Computed values

1. HfZrO4 [Pc], Al on Zr's site next to interstitial H, polar orthorhombic phase, Hf and Zr in alternate (001) planes, charge 0, C1 symmetry: DFT-r2SCAN (remark: further local modes may be missing) length of the defect's H-O bond 0.978 Å, d(H···O) from the defect H to the closest acceptor it faces 1.842 Å, total spin magnetic moment 0 μ_B
2. bixbyite indium oxide [#206], H–vacancy defect pair (Hᵢ–V_In), q = -2, point group C1: RPBE at r2SCAN's lattice length of the defect's H-O bond 1.005 Å, d(H···O) from the defect H to the closest acceptor it faces 1.778 Å
3. monoclinic gallium oxide, O–H defect pair (Oᵢ–Hᵢ), -1 charge state, slightly distorted from Cs to C1 symmetry: PBEsol at r2SCAN's lattice length of the defect's H-O bond 1.015 Å, d(H···O) from the defect H to the closest acceptor it faces 1.322 Å
4. ferroelectric orthorhombic hafnium oxide, O–H defect pair (Oᵢ–Hᵢ), net charge +1, oxygen site of coordination number 3, defect symmetry C1: HSE06 at r2SCAN's lattice (remark: the structure may be metastable in r2SCAN) length of the defect's H-O bond 0.966 Å, d(H···O) from the defect H to the closest acceptor it faces 2.106 Å, d(O–O) at the defect 1.421 Å